HSEsol run on In₂Ga₃PAs₄ [R3m] finished: calculated band gap = 0.9 eV
r2SCAN run on MgCdZn₂S₄ [I4̄2m] finished: volume = 22 Å³ per atom
LDA run on ordered Ge₀.₅Si₂.₅C [Amm2], under an applied pressure of 3 GPa finished: volume = 14 Å³ per atom
HSE06 run on Co₂Sn₂Si [P3̄m1] finished: formation energy = 0.2 eV per atom
r2SCAN run on Mg2HgGe [Fm-3m] finished: longitudinal speed of sound in a polycrystal = 3.638 km/s, transverse speed of sound in a polycrystal = 1.777 km/s, elastic Debye temperature = 219.4 K
MACE-MPA-0 (machine-learned potential) run on CaAu₂In [I4/mmm] finished: volume = 22 Å³ per atom
HSE06+BSE run on Ca₂PbCl₆ [C2/m], same cell size and shape as Ca₂PbBr₆ finished: binding energy of the lowest direct exciton = 1.127 eV, energy of the lowest bright exciton = 3.881 eV, refractive index at 589 nm with excitons = 1.915
r2SCAN+rVV10 run on Co₃NiSi₈ [Pm3̄m], +3% (110) biaxial strain finished: density of states within about 0.4 eV of the Fermi level = 0.285 states/eV per atom, energy relative to the unstrained cell = 21.13 meV/atom, mean in-plane stress, positive in tension = 8.586 GPa
WC run on Bi3Sb2Te [P-3m1] finished: density of states within about 0.2 eV of the Fermi level = 0.621 states/eV per atom
PBEsol run on PdCuSbO [P4/nmm] (remark: without LO-TO splitting) finished: highest zone-center phonon frequency = 518 cm⁻¹
PBEsol run on LiYSe₂ [I4₁/amd] finished: formation energy = -1.7 eV per atom
LDA run on ordered In₀.₂₅Al₀.₇₅P [Amm2], same cell size and shape as InAl₃As₄ finished: calculated smallest direct gap = 1.456 eV
PBEsol run on TaNiCu₂ [P4mm] finished: bulk modulus = 193 GPa
rev-vdW-DF2 run on Nb₃S₅Te [Cm] (remark: doubtful: it includes the strain energy of another functional's geometry) finished: formation energy = -1.1 eV per atom
rev-vdW-DF2 run on 1T-SnSSe finished: calculated smallest direct gap = 1.143 eV
AM05 run on MgCdSSe [P3m1], +2% (0001) biaxial strain finished: volume = 26 Å³ per atom